Calculated properties

crystal & space group & method & result \\
\hline
O6 Ru1 Te1 Zn1 & P4_2nm & DFT-r2SCAN & electron band mass 3.80 m_0 \\
Au1 In1 Pd4 & C2/m & DFT-r2SCAN & N(E_F) with SOC 0.40 per eV per atom \\